Calculated properties

Compound	Case	Method	Remark	Result
gas-phase ligand-exchange reaction HfH₃F + SiH₄ → HfH₄ + SiH₃F	-	CCSD(T)//ωB97X-D3(BJ)	not checked against measurements; the saddle lies below the separated products; its basis overbinds saddles with such heavy atoms, so the barrier is probably too low	enthalpic barrier at 298 K from infinitely separated reactants along the singlet reaction path 104.2 kJ mol⁻¹
gas-phase protolysis RuCp2 + CH3SH → Ru(CH3S)Cp + CpH	-	PBE0-D3(BJ)//ωB97X-D3(BJ)	the same calculation in ωB97M-V missed its lab check on activation energies; the saddle lies below the separated products; part of the path wasn't followed, so the barrier may be higher	enthalpic barrier at 298 K from infinitely separated reactants along the singlet reaction path 145.8 kJ mol⁻¹
gas-phase ligand-exchange reaction WH(O)F₃ + AlH₃ → WH₂(O)F₂ + AlH₂F	-	r2SCAN-D4//ωB97X-D3(BJ) (ωB97X-V for some structures)	not checked against measurements; the saddle lies below the separated products	enthalpic barrier at 298 K from infinitely separated reactants along the singlet reaction path -84.9 kJ mol⁻¹
bimolecular gas-phase abstraction step CH₃ + ReCl₅ → CH₃Cl + ReCl₄	-	ωB97M-V//ωB97X-D3(BJ)	this method missed its lab check on activation energies; strong spin-orbit coupling is left out	ΔH‡(298 K) from separated reactants on the quartet surface 8.8 kJ mol⁻¹
protonolysis reaction Hf(CH₃O)₄(g) + N₂H₄(g) → Hf(NH₂NH)(CH₃O)₃(g) + CH₃OH(g)	-	ωB97M-V//ωB97X-D3(BJ)	this method missed its lab check on activation energies; the saddle lies below the separated products	enthalpic barrier at 298 K from infinitely separated reactants along the singlet reaction path 0.8 kJ mol⁻¹
protonolysis reaction TaBr₂I₃(g) + HI(g) → TaBrI₄(g) + HBr(g)	-	PBE0-D3(BJ)//ωB97X-D3(BJ)	the same calculation in ωB97M-V missed its lab check on activation energies	enthalpic barrier at 298 K from infinitely separated reactants along the singlet reaction path 12.4 kJ mol⁻¹
gas-phase reaction of the precursor Rh(acac)(cod) with the co-reactant SiH₂Cl₂, giving Rh(SiH₂Cl)(acac)(cod)Cl by oxidative addition	acac: acetylacetonate, cod: 1,5-cyclooctadiene	PW6B95-D3(BJ)//ωB97X-D3(BJ)	the same calculation in ωB97M-V missed its lab check on activation energies; a lower saddle may exist	enthalpic barrier at 298 K from infinitely separated reactants along the singlet reaction path 56.1 kJ mol⁻¹
oxidative addition reaction RhH(CO)₃ + H₂S → RhH₂(SH)(CO)₃ in the gas phase	-	PBE0-D3(BJ)//ωB97X-D3(BJ)	the same calculation in ωB97M-V missed its lab check on activation energies	enthalpic barrier at 298 K from infinitely separated reactants along the singlet reaction path 28.7 kJ mol⁻¹
protonolysis reaction ZrCl₃F(g) + HF(g) → ZrCl₂F₂(g) + HCl(g)	-	PW6B95-D3(BJ)//ωB97X-D3(BJ)	the same calculation in ωB97M-V missed its lab check on activation energies	enthalpic barrier at 298 K from infinitely separated reactants along the singlet reaction path -0.7 kJ mol⁻¹
gas-phase conversion of Ru(dmbd)(CO)₂ into RuH(dmbd)(SH)(CO)₂ through oxidative addition of H₂S	dmbd: 2,3-dimethylbutadiene	ωB97M-V//ωB97X-D3(BJ)	this method missed its lab check on activation energies	enthalpic barrier at 298 K from infinitely separated reactants along the singlet reaction path -38.6 kJ mol⁻¹
protonolysis reaction Ta(NH₂)₂I₃(g) + NH₃(g) → Ta(NH₂)₃I₂(g) + HI(g)	-	PBE0-D3(BJ)//ωB97X-D3(BJ)	the same calculation in ωB97M-V missed its lab check on activation energies; the saddle lies below the separated products	enthalpic barrier at 298 K from infinitely separated reactants along the singlet reaction path 12.3 kJ mol⁻¹
the gas-phase ligand exchange PtH(CH3)2Cp + SiH4 → PtH2(CH3)Cp + SiH3CH3	-	PBE0-D3(BJ)//ωB97X-D3(BJ)	not checked against measurements	enthalpic barrier at 298 K from infinitely separated reactants along the singlet reaction path 166.7 kJ mol⁻¹
protonolysis reaction Ta(CH₃)₃Cl₂(g) + N₂H₄(g) → Ta(NH₂NH)(CH₃)₂Cl₂(g) + CH₄(g)	-	CCSD(T)//ωB97X-D3(BJ)	the same calculation in ωB97M-V missed its lab check on activation energies; its basis overbinds saddles with such heavy atoms, so the barrier is probably too low	enthalpic barrier at 298 K from infinitely separated reactants along the singlet reaction path 7.5 kJ mol⁻¹
gas-phase reaction HfCp2Cl2 + cyclo[CH2SiH2CH2SiH2] → Hf(CH2SiH2CH2SiH2(cyclo[CHCHCHCHCH]))CpCl2	second reactant: a molecular model of a carbosilane ring of two Si; surface modeled: a low-k organosilicate	PW6B95-D3(BJ)//ωB97X-D3(BJ)	not checked against measurements; another of the model's groups binds in the highest saddle, which may lie too low	enthalpic barrier at 298 K from infinitely separated reactants along the singlet reaction path 187.0 kJ mol⁻¹
the gas-phase silylation NbCl5 + Si2Cl6 → Nb(SiCl3)Cl4 + SiCl4	-	PBE0-D3(BJ)//ωB97X-D3(BJ)	not checked against measurements	enthalpic barrier at 298 K from infinitely separated reactants along the singlet reaction path 157.0 kJ mol⁻¹
protonolysis reaction Al(CH₃)(NH₂)₂(g) + NH₃(g) → Al(NH₂)₃(g) + CH₄(g)	-	ωB97M-V//ωB97X-D3(BJ)	this method missed its lab check on activation energies	enthalpic barrier at 298 K from infinitely separated reactants along the singlet reaction path 48.8 kJ mol⁻¹